First-principles data

Zr2InN (P63/mmc), B substituting for N, 1 in 8; GGA-PBEsol; substitution energy 2.3 eV
Ag6InSb (No. 139); PET-OMAD-S (machine-learned potential); V/N 18 A^3/atom
B20 nickel monosilicide, Co on the Si site, substitution level 1/16; GGA-PBEsol; density of electronic states g(E) within roughly 0.4 eV on either side of the Fermi level 0.361 states/eV per atom
(10-10) Sr2Ni3 surface (No. 164), 10.5 Å slab; r²SCAN (remark: doubtful: the cells may be in different spin or electronic states, so their differences needn't come from the stated change); workfunction 2.9 eV
(10-10) Sc3IrRh2Sn3 surface (No. 189), 19.2 Å slab; PET-OMAD-S (machine-learned potential); surface energy per unit area 1.5 J/m^2
(10-10) Ti3In3Al2 surface (No. 189), 19.2 Å slab; HSE12s; workfunction 3.9 eV
CsCrTe2 (No. 160), neutral F at an interstitial site, 28-atom host supercell; GGA-PBEsol (remark: doubtful: the moment doesn't fit the electron count, so bands are partly filled on this k-mesh); calculated largest eigenvalue gap in the neighborhood of the Fermi level 0.678 eV; calculated energy of the lowest unoccupied state relative to the highest occupied state 0.000 eV
LaCo3CuC (P6/mmm), P substituting for C, 1 in 6; HSE; density of electronic states g(E) within roughly 0.4 eV on either side of the Fermi level 0.362 states/eV per atom